First-principles data

According to hybrid DFT (HSE06), a substitutional Li impurity at the Sc site (LiSc) in ordered Sc0.125Al0.875N (space group Cm) (alloy with an ordered atomic arrangement) has a zero phonon line (electron capture at charge -1) of 3.36 eV, a relaxation energy (electron capture at charge -1) of 0.76 eV, a mean phonon energy (electron capture at charge -1) of 75 meV, a lower bound on the Huang Rhys factor (electron capture at charge -1) of 10.2, a classical barrier to nonradiative capture (electron capture at charge -1) of 2.20 eV and an emission peak if radiative (electron capture at charge -1) of 2.59 eV.